Simulation summary

## Sb₇Te₁₃ (space group P3̄m1), element: Te
r²SCAN, initial state alone results
mean initial-state Te 3d5/2 core-level binding energy: 572.83 eV
maximum Te 3d5/2 BE difference between sites (initial-state estimate): 2.02 eV